Computed values

Q: What does r²SCAN+rVV10 give for the etch step (*Ge)SiH2F → *GeF + SiH2(g) (SiH2 leaving) on Ge(111), with one H on each top Ge atom (1.25 nm² cell) (remark: other bonds change too; the saddle covers only part of the step)?
A: The change in the cell's outward dipole (at the transition state, from the surface before the step) is -0.14 e Å, the Hirshfeld charge of the reacting Ge atom (at the transition state) is 0.15 e, the Hirshfeld charge of the reacting Si atom (at the transition state) is 0.16 e and the Hirshfeld charge of the reacting F atom (at the transition state) is -0.14 e.

Task: estimate the r²SCAN+rVV10 result for the etch step (*Ge)(*Si)GeH2 → the surface without it + GeH2(g) (GeH2 leaving; once the site has reacted with 1 H2) on H-covered Si$_{0.5}$Ge$_{0.5}$(100) surface (2×1, 1 H on each dimer atom) (at the Ge that starts bonded to H at 1.53, H at 1.54, Si at 2.39 and Ge at 2.43 Å, whose 2.39 Å bond breaks, whose 2.43 Å bond breaks, 1.22 nm² cell) (remark: one random arrangement of the alloy).
Answer: change in the cell's outward dipole (after the step, with any gaseous product gone, from the surface before the step) -0.05 e Å

Q: What does r²SCAN+rVV10 give for the reaction O-GaEt2* + N2H4 → O-GaEt(NHNH2)* + C2H6 (co-reactant's ligand exchange; following O-H* + GaEt3 → O-GaEt2* + C2H6; the grafted Ga is bonded to one O and one OH of the surface) on (101) surface of α-cristobalite SiO$_2$ with 4.9 Q³ silanols per nm² (A$_{cell}$ = 1.63 nm²)?
A: The change in the cell's outward dipole (after the step, with any gaseous product gone, from the surface before the step) is 0.25 e Å.

Task: estimate the r²SCAN+rVV10 result for the etch step F2(g) → F (on the site's neighbour Si) + F (on the site's own Si), with the surface's Si-Si parted (the first reaction of F2 near the Si-Si dimer bond of (*Si)2(*SiH)SiH; doped with As; As in place of a subsurface Si, two bonds from the site) on H-terminated Si(100)-(2×1) (one H per dimer atom) (A$_{cell}$ = 1.18 nm²) (remark: a state is metallic, and so sensitive to the k-mesh; for very heavy doping, and the dopant's effect is uncertain by about 0.1 eV).
Answer: change in the cell's outward dipole (with the products adsorbed, from the surface before the step) -0.15 e Å